{"compound": "TiNbCuRuAl₄", "space_group": "#25", "system": "superlattice period 1 + 1", "method": "DFT-PBE", "mean atomic volume [Å3/atom]": 15}
{"compound": "BaSrPt₂AsP", "space_group": "#164", "system": "superlattice period 2 + 2", "method": "DFT-PBE", "ΔH_f [eV atom⁻¹]": -1.0}
{"compound": "MnFeS₂O₈", "space_group": "#12", "system": "superlattice period 1 + 1", "method": "LAK", "largest local magnetic moment (spin contribution) [μB]": 4.599}
{"compound": "Li4TeSeO6", "space_group": "P1", "system": "1 + 1 superlattice", "method": "DFT (LDA)", "electron band mass [mₑ]": 1.03}